Simulation summary

[HISS] O vacancy close to the Ge(110)/GeO2 interface, interface 1, depth 0.3 Å into a-GeO2, 2 germanium neighbors (remark: one site in one model; one charge is only metastable; the carrier is trapped on other atoms nearby; the same calculation in HSE06 missed its lab check): transition level above valence band of Ge (0/-1) = 3.03 eV
[r2SCAN] an O vacancy near the interface of HfO2 on Ge(001), 0.2 Å into the amorphous HfO2 from interface 2, the lower (001) face of Ge against HfO2, at a site bonded to 2 Ge + 1 Hf (remark: one site in one model; one charge is only metastable; includes a wider rearrangement of the stack; the carrier is trapped on other atoms nearby; a lower structure may be missing; the same calculation in HSE06 missed its lab check): transition level above valence band of Ge (+2/+1) = -0.19 eV